Computed values

With r2SCAN+U+rVV10, we obtain for rhombohedral CsMnBrCl3 [R3] a calculated density of 3.39 g/cm3 and a formation energy with respect to competing phases of 98 meV atom⁻¹. Calculations on rhombohedral CsCa(OH)3 [R3] with r2SCAN+rVV10 yield a volume of 13.2 Å3/atom. With rev-vdW-DF2, we obtain for cubic IrTeI [F-43m] a ΔEf of -0.13 eV per atom. With PBEsol, harmonic, we obtain for tetragonal CoNi2Be5 [P4/mmm] a lowest non-acoustic phonon frequency at Γ using the PBEsol functional (negative values denote imaginary modes) of 154 cm-1, an ω_max(Γ) (PBEsol, no NAC) of 594 cm-1, a PBEsol frequency of the softest cell-doubling mode (negative values denote imaginary modes) of 88 cm-1, a GGA-PBEsol frequency of the leading phonon instability (negative, 0 if absent) of 0 cm-1, a maximum lattice vibrational frequency at the PBEsol level of 602 cm-1 and an average phonon frequency (PBEsol) of 385 cm-1.